First-principles data

LAK ΔSCF on r2SCAN geometries run on amorphous InGaZnO4 (cooled at 3 K/ps), Ga atom (neighbours O at 1.88, 1.91, 2.06 and 2.08 Å; H at 1.60 Å; nearest metal Ga at 3.05 Å; 1.58 Å from the defect) at an O vacancy holding two H (charge 0; as two H on metals; the missing O was bonded to 3 Ga; nearest metals Ga at 1.6 Å, Ga at 2.1 Å, Ga at 2.8 Å, Ga at 2.9 Å and Zn at 3.3 Å) (remark: not checked against measurements; a learned potential made the glass; includes a lasting rearrangement of the glass) finished: Ga 2p BE shift vs. mean Ga BE of the defect-free film = 0.00 eV